Simulation summary

formula  space group  case  method  calculated band gap [eV]
CoNi₃Cu₂  P4mm, #99  -  DFT (r2SCAN)  0.0
Ag₄CuZn₅ (110)  P4/mmm, #123  film thickness 4.2 Å  DFT (PBEsol)  0.0